DFT results

1. Sr2SnS4 (Ama2), neutral S-site vacancy (VS) (3-fold site), 28-atom cell: r2SCAN displacement d_max of the most displaced host atom 0.378 Å
2. hcp Zr, (10-10) surface plane, 16.5 Å film: RPBE near-Fermi-level density of states (DOS, window half-width ≈ 0.2 eV) 1.198 states/eV per atom
3. Mn3Co3Sn2 (Amm2): MACE-MPA-0 (machine-learned potential) G_Hill 50.03 GPa, VRH-averaged elastic modulus E 129.2 GPa
4. SnPb3Te4 (Pm-3m), neutral Pb-on-Sn antisite (PbSn), 32-atom cell: PBEsol avg. 1NN radial relaxation around the defect (+ outward, − inward) 0.038 Å, displacement d_max of the most displaced host atom 0.038 Å
5. HfZr2CN2 (Imm2), (010) surface plane, 6.9 Å film: PBE E_vac − E_F 2.65 eV
6. W2MoS3Se3 (Cm), ultrathin sheet, 1 layer: rev-vdW-DF2 calculated minimum direct band gap 1.701 eV
7. HfTiSi2 (Pmn21), (010) surface, 19.9 Å film: PET-OMAD-S (machine-learned potential) surface energy 2.55 J/m²
8. Al2TeSe, neutral Se vacancy in a sheet, 36-atom cell, from the pure elements: PBEsol defect formation energy 3.60 eV
9. Li3Ag3Sn2 (Pmmm): rSCAN near-Fermi-level density of states (DOS, window half-width ≈ 0.4 eV) 0.304 states/eV per atom
10. Sr2PdO3 (Immm), (010) surface plane, 7.9 Å film: LDA (remark: doubtful: it includes the strain energy of another functional's geometry) surface energy 1.36 J/m²
11. ordered Hf0.5Zr0.5Se2 (P-3m1), S dopant on a Se site (SSe) (site 4 of 4), 1 in 24: HSE06 calculated largest energy gap near the Fermi level 0.746 eV, calculated energy gap between occupied and unoccupied states 0.746 eV
12. GaBP2 (P3m1): LDA (remark: doubtful: the gap is so narrow that the bands may be inverted) CBM effective mass 0.33 m0
13. Ti3Pb, (0001)-oriented slab, about 10 Å thick, with Sn for the outermost Pb: PBEsol near-Fermi-level density of states (DOS, window half-width ≈ 0.2 eV) 1.268 states/eV per atom, spin polarization near the Fermi level -3.85 %, largest atomic spin magnetic moment 0.427 Bohr magnetons
14. CsCl-type RhIn, (110) surface plane, 11.3 Å film: WC near-Fermi-level density of states (DOS, window half-width ≈ 0.2 eV) 0.406 states/eV per atom
15. VMoN2 (P-3m1), (10-10) surface plane, 7.2 Å film: r2SCAN near-Fermi-level density of states (DOS, window half-width ≈ 0.2 eV) 0.628 states/eV per atom
16. CdZn2In2O6 (R3m), neutral Zn-on-In antisite (5-fold site), 44-atom cell: r2SCAN M_tot per cell 1 Bohr magnetons, largest atomic spin magnetic moment 0.707 Bohr magnetons